amorphous mixed oxide of indium, gallium and zinc in the atomic proportions 3:1:2, O atom (bonded to 2 Ga and 1 Zn; to 1 In, 2 Ga and 1 Zn without the defect; 3.29 Å from the defect) at interstitial H (charge +1; as a hydroxyl; nearest metals Zn at 2.5 Å, In at 2.5 Å, Zn at 2.7 Å, In at 2.8 Å and Ga at 3.5 Å) by r2SCAN (remark: not checked against measurements; a learned potential made the glass; includes a lasting rearrangement of the glass; without the cell's charged background, about 0.2 eV higher per unit of positive charge; with the core hole its sign may differ) => initial-state oxygen 1s core-electron binding energy minus its mean value in the film without defects 0.31 eV, ΔE_B(O 1s, initial state) with respect to the same site in the defect-free cell 0.48 eV
InGaZnO4 in a low-density amorphous state at 5.53 g/cm³, O atom (of a hydroxyl; neighbours Zn at 1.96 Å (which has 5 O), In at 2.12 Å (4 O); H at 0.967 Å; 0.97 Å from the defect) at interstitial H (charge -1; as a hydroxyl; nearest metals Zn at 2.4 Å, Ga at 2.5 Å, In at 2.5 Å, In at 2.8 Å and Ga at 3.2 Å) by r2SCAN (remark: not checked against measurements; a learned potential made the glass; metals trap two of the electrons, and in HSE06 such forms are almost never as stable as charge +1; includes a lasting rearrangement of the glass; without the cell's charged background, about 0.2 eV higher per unit of positive charge; with the core hole its sign may differ) => initial-state oxygen 1s core-electron binding energy minus its mean value in the film without defects 0.41 eV, ΔE_B(O 1s, initial state) with respect to the same site in the defect-free cell 0.85 eV
In2O3 with an amorphous structure, O atom (neighbours In at 2.12 Å (which has 4 O), In at 2.14 Å (5 O), In at 2.17 Å (6 O)), undefected host, quenched structure no. 3 by r2SCAN (remark: not checked against measurements; a learned potential made the glass) => initial-state oxygen 1s core-electron binding energy minus its mean value in the film without defects -0.21 eV
Ga2O3 with an amorphous structure, O atom (bonded to 4 Ga; 3.86 Å from the defect) at interstitial H (charge +1; as a hydroxyl; nearest metals Ga at 2.3 Å, Ga at 2.6 Å, Ga at 2.7 Å, Ga at 2.8 Å and Ga at 2.9 Å) by r2SCAN (remark: not checked against measurements; a learned potential made the glass; includes a lasting rearrangement of the glass; without the cell's charged background, about 0.2 eV higher per unit of positive charge; with the core hole its sign may differ) => initial-state oxygen 1s core-electron binding energy minus its mean value in the film without defects 0.35 eV, ΔE_B(O 1s, initial state) with respect to the same site in the defect-free cell -0.06 eV
amorphous mixed oxide of indium, gallium and zinc in the atomic proportions 1:2:1, O atom (bonded to 1 In, 1 Ga and 1 Zn; 2.80 Å from the defect) at an O vacancy holding one H (charge +1; as H on metal; the missing O was bonded to 1 In, 2 Ga and 1 Zn; nearest metals Ga at 1.8 Å, Ga at 2.1 Å, In at 2.2 Å, Zn at 2.4 Å and Zn at 3.6 Å) by r2SCAN (remark: not checked against measurements; a learned potential made the glass; without the cell's charged background, about 0.2 eV higher per unit of positive charge; with the core hole its sign may differ) => initial-state oxygen 1s core-electron binding energy minus its mean value in the film without defects 0.00 eV, ΔE_B(O 1s, initial state) with respect to the same site in the defect-free cell 0.05 eV
a-Ga-Zn-O (cation ratio Ga:Zn = 1:2), O atom (bonded to 3 Ga; 3.01 Å from the defect) at interstitial H (charge +1; as a hydroxyl; nearest metals Zn at 2.5 Å, Zn at 2.5 Å, Zn at 2.5 Å, Zn at 2.9 Å and Ga at 2.9 Å) by r2SCAN (remark: not checked against measurements; a learned potential made the glass; without the cell's charged background, about 0.2 eV higher per unit of positive charge; with the core hole its sign may differ) => initial-state oxygen 1s core-electron binding energy minus its mean value in the film without defects 0.45 eV, ΔE_B(O 1s, initial state) with respect to the same site in the defect-free cell 0.02 eV
a-In-Zn-O (cation ratio In:Zn = 1:1), O atom (bonded to 2 In and 2 Zn; 2.87 Å from the defect) at an O vacancy holding one H (charge -1; as H on metal; the missing O was bonded to 1 In and 3 Zn; nearest metals Zn at 1.8 Å, Zn at 2.1 Å, In at 2.2 Å, Zn at 2.4 Å and Zn at 3.3 Å) by r2SCAN (remark: not checked against measurements; a learned potential made the glass; it may ionize in a larger cell; metals trap two of the electrons, and in HSE06 such forms are almost never as stable as charge +1; without the cell's charged background, about 0.2 eV higher per unit of positive charge; with the core hole its sign may differ) => initial-state oxygen 1s core-electron binding energy minus its mean value in the film without defects 0.38 eV, ΔE_B(O 1s, initial state) with respect to the same site in the defect-free cell 0.15 eV
amorphous mixed oxide of indium, gallium and zinc in the atomic proportions 1:1:4, O atom (bonded to 4 Zn; 3.64 Å from the defect) at an O vacancy holding one H (charge +1; as H on metal; the missing O was bonded to 4 Zn; nearest metals Zn at 2.1 Å, Zn at 2.3 Å, Zn at 2.4 Å, Zn at 2.6 Å and Zn at 3.3 Å) by r2SCAN (remark: not checked against measurements; a learned potential made the glass; includes a lasting rearrangement of the glass; without the cell's charged background, about 0.2 eV higher per unit of positive charge; with the core hole its sign may differ) => initial-state oxygen 1s core-electron binding energy minus its mean value in the film without defects -0.11 eV, ΔE_B(O 1s, initial state) with respect to the same site in the defect-free cell -0.15 eV
amorphous mixed oxide of indium, gallium and zinc in the atomic proportions 1:3:6, O atom (bonded to 1 In, 1 Ga and 2 Zn; 3.26 Å from the defect) at an O vacancy (charge 0; the missing O was bonded to 1 In, 1 Ga and 2 Zn; nearest metals Ga at 1.7 Å, Zn at 1.7 Å, Zn at 1.9 Å, In at 2.8 Å and Ga at 3.5 Å) by r2SCAN (remark: not checked against measurements; a learned potential made the glass; with the core hole its sign may differ) => initial-state oxygen 1s core-electron binding energy minus its mean value in the film without defects 0.42 eV, ΔE_B(O 1s, initial state) with respect to the same site in the defect-free cell -0.10 eV
amorphous mixed oxide of indium, gallium and zinc in the atomic proportions 10:1:1, O atom (bonded to 4 In; to 3 In without the defect; 2.73 Å from the defect) at an O vacancy holding two H (charge 0; as two H on metals; the missing O was bonded to 3 In; nearest metals In at 1.7 Å, In at 2.3 Å, In at 2.3 Å, In at 3.1 Å and In at 3.6 Å) by r2SCAN (remark: not checked against measurements; a learned potential made the glass; with the core hole its sign may differ) => initial-state oxygen 1s core-electron binding energy minus its mean value in the film without defects 0.19 eV, ΔE_B(O 1s, initial state) with respect to the same site in the defect-free cell 0.18 eV
amorphous In-Ga oxide (In:Ga = 3:1), O atom (bonded to 2 In and 1 Ga; 3.38 Å from the defect) at interstitial H (charge -1; as H on metal; nearest metals In at 1.8 Å, In at 2.0 Å, Ga at 2.8 Å, In at 3.0 Å and Ga at 3.1 Å) by r2SCAN (remark: not checked against measurements; a learned potential made the glass; usually not the lowest form at this charge; without the cell's charged background, about 0.2 eV higher per unit of positive charge; with the core hole its sign may differ) => initial-state oxygen 1s core-electron binding energy minus its mean value in the film without defects -0.10 eV, ΔE_B(O 1s, initial state) with respect to the same site in the defect-free cell -0.31 eV
amorphous mixed oxide of indium, gallium and zinc in the atomic proportions 5:1:6, O atom (bonded to 1 In and 3 Zn; 3.08 Å from the defect) at an O vacancy holding one H (charge +1; as H on metal; the missing O was bonded to 1 In, 1 Ga and 2 Zn; nearest metals Ga at 1.8 Å, Zn at 2.0 Å, In at 2.1 Å, Zn at 2.7 Å and Zn at 3.0 Å) by r2SCAN (remark: not checked against measurements; a learned potential made the glass; without the cell's charged background, about 0.2 eV higher per unit of positive charge; with the core hole its sign may differ) => initial-state oxygen 1s core-electron binding energy minus its mean value in the film without defects -0.03 eV, ΔE_B(O 1s, initial state) with respect to the same site in the defect-free cell 0.13 eV
amorphous In-Zn oxide (In:Zn = 1:2), O atom (bonded to 4 Zn; 3.45 Å from the defect) at interstitial H (charge -1; as H on metal; nearest metals Zn at 1.7 Å, Zn at 1.8 Å, In at 2.1 Å, Zn at 3.1 Å and Zn at 3.7 Å) by r2SCAN (remark: not checked against measurements; a learned potential made the glass; usually not the lowest form at this charge; without the cell's charged background, about 0.2 eV higher per unit of positive charge; with the core hole its sign may differ) => initial-state oxygen 1s core-electron binding energy minus its mean value in the film without defects -0.03 eV, ΔE_B(O 1s, initial state) with respect to the same site in the defect-free cell -0.20 eV
amorphous In-Ga-Zn oxide (In:Ga:Zn = 5:1:3), O atom (bonded to 3 In and 1 Zn; 2.56 Å from the defect) at an O vacancy holding one H (charge -1; as H on metal; the missing O was bonded to 2 In, 1 Ga and 1 Zn; nearest metals In at 1.8 Å, In at 1.9 Å, In at 2.7 Å, In at 3.3 Å and Ga at 3.6 Å) by r2SCAN (remark: not checked against measurements; a learned potential made the glass; it may ionize in a larger cell; metals trap two of the electrons, and in HSE06 such forms are almost never as stable as charge +1; without the cell's charged background, about 0.2 eV higher per unit of positive charge; with the core hole its sign may differ) => initial-state oxygen 1s core-electron binding energy minus its mean value in the film without defects 0.00 eV, ΔE_B(O 1s, initial state) with respect to the same site in the defect-free cell -0.08 eV
amorphous mixed oxide of indium, gallium and zinc in the atomic proportions 2:1:2, O atom (bonded to 1 In and 2 Ga; 2.96 Å from the defect) at an O vacancy (charge 0; the missing O was bonded to 1 In and 2 Ga; nearest metals Ga at 1.6 Å, Ga at 1.6 Å, In at 2.7 Å, Ga at 3.2 Å and Zn at 3.3 Å) by r2SCAN (remark: not checked against measurements; a learned potential made the glass; with the core hole its sign may differ) => initial-state oxygen 1s core-electron binding energy minus its mean value in the film without defects -0.41 eV, ΔE_B(O 1s, initial state) with respect to the same site in the defect-free cell -0.15 eV
amorphous mixed oxide of indium, gallium and zinc in the atomic proportions 2:1:3, O atom (bonded to 3 Zn; 3.22 Å from the defect) at an O vacancy (charge 0; the missing O was bonded to 1 In, 1 Ga and 2 Zn; nearest metals Zn at 1.7 Å, In at 1.7 Å, Ga at 2.0 Å, Zn at 2.4 Å and Zn at 3.5 Å) by r2SCAN (remark: not checked against measurements; a learned potential made the glass; it may ionize in a larger cell; includes a lasting rearrangement of the glass; with the core hole its sign may differ) => initial-state oxygen 1s core-electron binding energy minus its mean value in the film without defects -0.31 eV, ΔE_B(O 1s, initial state) with respect to the same site in the defect-free cell -0.16 eV